First-principles data

* rhombohedral Ir3Mg2Si (R-3m), (11-20)-oriented surface: r2SCAN meta-GGA surface energy 1.79 J/m2
* orthorhombic B2NbZr (Amm2), (001)-oriented surface: r2SCAN meta-GGA surface energy 2.27 J/m2
* triclinic O32TiZr15 (P1), (1-31)-oriented surface: r2SCAN meta-GGA surface energy 1.33 J/m2
* hexagonal AlC2Ta2Ti (P63/mmc), (10-11)-oriented surface: r2SCAN meta-GGA surface energy 2.48 J/m2
* monoclinic B2Rb2Se7 (C2/c), (11-1)-oriented surface: r2SCAN meta-GGA surface energy 0.12 J/m2
* Ca2InN (P63/mmc), (10-11) surface: r2SCAN meta-GGA surface energy 0.59 J/m2
* orthorhombic Al2BaMg10 (Fmmm), (011)-oriented surface: r2SCAN meta-GGA surface energy 0.75 J/m2
* Zr3Cu4Si2 (P-62m), (20-21) surface: r2SCAN meta-GGA surface energy 2.01 J/m2
* SrLa4Pt4 (I4/m), (100) surface: r2SCAN meta-GGA surface energy 0.72 J/m2
* rhombohedral ErOSi (R-3m), (01-12)-oriented surface: r2SCAN meta-GGA surface energy 1.20 J/m2
* La2EuO3 (P-3m1), (0001) surface: r2SCAN+rVV10 surface energy 1.34 J/m2
* orthorhombic NPtTi2 (Cmcm), (010)-oriented surface: r2SCAN meta-GGA surface energy 1.81 J/m2